Computed values

Crystal	Space group	System	Theory	Remark	Result
α-alumina	R-3c	Ta_i, +2 charge state, S = 1/2, near-Ci symmetry	PBEsol on HSE06 geometries	this charge is never the stable one	net spin on all the Al atoms 0.06 electrons; net spin on all the O atoms 0.30 electrons; net spin on all the Ta atoms 0.64 electrons
2H-aluminum nitride	-	Ge_Al-Li_Al pair, q = +1, S = 1, approximate C1 symmetry	HSE06	the ground state is unsure	net spin on all the Al atoms 0.00 electrons; net spin on all the Ge atoms 0.00 electrons; net spin on all the Li atoms 0.07 electrons; net spin on all the N atoms 1.93 electrons